First-principles data

At the DFT-PBEsol level, Ag on 3-plane MgS on InP(110) shows a work of separation W_sep of 1.15 J/m².
At the DFT (r2SCAN) level, tetragonal Cs2CdSiO4 (#82) shows a theoretical band gap of 3.58 eV.
At the hybrid DFT (HSE06) level, orthorhombic NbOCl2F (#36) shows a theoretical smallest direct band-gap energy Eg,dir of 2.81 eV.
At the r²SCAN+rVV10 level, the tetragonal KPdTe (001) surface (#129) shows a γ_surf of 0.22 J/m².
According to r²SCAN+rVV10, ThOCl (R-3m) has an E_form of -3.18 eV per atom.
At the RPBE level, the copper (111) facet at a temperature of 235 °C, a pressure of 10000 Pa and a strain of +2% (remark: counted from water less hydrogen) shows an energy of O* of 0.95 eV.
At the RPBE level, a layer of Pd3Rh on the (111) face of rhodium (strain +2%, temperature 200 °C) shows an εd − EF of -2.09 eV, a lowest energy of exchange with the subsurface layer of 0.59 eV and an energy of CO adsorption of -1.66 eV.
According to VASP (PBEsol with hybrid band edges), as-grown Si:Al (Al concentration 10^20.2 cm⁻³, growth at 1200 °C) has a log₁₀ of the valence-band hole concentration in cm⁻³ of 20.17, a log10 of the solubility limit in cm⁻³ of 19.59 and a μ − μ_sat of 0.327 eV.
According to DFT (r2SCAN), germanium in silicon (001) strained by −1% and exposed to chlorine at Δμ = −0.03 eV has a surface free energy γs of 0.405 J/m², a distance to the nearest phase boundary of 0.95 eV and a segregation energy E_seg of -0.0330 eV.
According to DFT (r2SCAN), tetragonal ScNi4Zn2 (#136) has an atomic volume of 13.0 Å³ per atom.
According to DFT (r2SCAN), Rh2GaSn2 (P-3m1) has a D_calc of 9.44 g/cm³, an energy relative to competing phases of 43 meV/atom, an E_coh per atom of 4.54 eV per atom and a D(EF) of 0.22 per eV per atom.
According to DFT (r2SCAN), rhombohedral Li2Cu3Ge (#166) has an E_form of -0.17 eV per atom.
According to r²SCAN+rVV10, half-Heusler HfPtGe (F-43m) has an atomic volume of 19.1 Å³ per atom.
According to optB86b-vdW, hexagonal CsAs4O6Br (#191) has an E_form of -1.42 eV per atom.
At the PBEsol interface lineup with HSE06 oxide band edges level, the TiC electrode on a bilayer dielectric of 1.2-nm-thick HfO2 and 0.4-nm-thick SiO2 with 3 carbon atom(s) in the oxygen plane and 4 tantalum atom(s) in the contact plane shows an EWF of 4.43 eV.
According to DFT (r2SCAN), the (110) surface of Li2RuGe (F-43m) has a γ_surf of 1.05 J/m².
According to VASP (PBE), Cu on Rh(100), at 450 K and 0.3 ML/s has a terrace migration barrier of 0.561 eV, a barrier for diffusion down a step of 0.402 eV, a log10 of the island density in cm⁻² of 11.98, a bare area fraction of the seed at θ = 1 ML of 7.84 % and an atoms entering the seed layer via the exchange mechanism of 0.0 %.
At the VASP (PBEsol with hybrid band edges) level, CuBr:Li (30% CuI, [Li] = 10^17.5 cm⁻³, growth temperature 250 °C, anion share 1) shows a log₁₀ of the valence-band hole concentration in cm⁻³ of 17.68, a thermal ionisation energy of the acceptor of 0.212 eV, a compensating charge density (log10 of the value in cm⁻³) of 18.37 and a μ − μ_sat of -0.445 eV.
According to DFT (r2SCAN), Zr2AlN MAX phase has a D_calc of 5.66 g/cm³, an energy relative to competing phases of 51 meV/atom, an E_coh per atom of 6.14 eV per atom and a D(EF) of 0.37 per eV per atom.
At the DFT (r2SCAN) level, cubic CaNi (#221) shows a D_calc of 4.14 g/cm³, an E_coh per atom of 3.25 eV per atom and a D(EF) of 0.366 per eV per atom.
At the DFT (r2SCAN) level, cubic KRhIn3 (#221) shows an atomic volume of 27.8 Å³ per atom.
According to DFT (r2SCAN), monoclinic ZnSnV2O8 (#12) has a D_calc of 4.54 g/cm³, an energy relative to competing phases of 8 meV/atom and an E_coh per atom of 5.28 eV per atom.
According to DFT (r2SCAN), the spinel Li2MoO4 (210) surface (remark: perhaps lowered by a distortion) has a γ_surf of 0.57 J/m².
According to VASP (PBEsol with hybrid band edges), CuGaSe2, doped with 10^15 cm⁻³ Zn, grown at 950 °C with anion share 1 and copper share 1 has a thermal ionisation energy of the acceptor of 0.0408 eV, a compensating charge density (log10 of the value in cm⁻³) of 20.54 and a μ − μ_sat of -1.71 eV.
According to DFT-PBE, hexagonal BaScCu4 (#191) has a D_calc of 5.90 g/cm³, an energy relative to competing phases of 30 meV/atom, an E_coh per atom of 3.49 eV per atom and a D(EF) of 0.66 per eV per atom.
According to r²SCAN+rVV10, SrLuCuSe3 (Cmcm) has an atomic volume of 23.3 Å³ per atom.
According to r²SCAN+rVV10, trigonal LiAcTe2 (#156) has an E_form of -1.57 eV per atom.
According to DFT-PBE, the cubic Pt3Si (111) surface (#221) has a γ_surf of 1.11 J/m².
At the r²SCAN+rVV10 level, the rhombohedral ZrGe2N4 (0001) surface (#166) shows an ionization potential (IP) of 6.66 eV.
At the DFT code (r²SCAN) level, sodium-doped Cu2O with a dopant concentration of 10^18 cm⁻³, grown at 865 °C and anion share 1 shows a compensating charge density (log10 of the value in cm⁻³) of 16.01.
According to Quantum ESPRESSO (B86bPBE-XDM), the system with formula SiF2I2 has a lattice energy of the crystal (UL) of 48.4 kJ/mol, a molar volume Vm of 85.7 cm³/mol and a D_calc of 3.73 g/cm³.
At the r²SCAN+rVV10 level, the spinel CdSc2S4 (100) surface shows a γ_surf of 0.83 J/m².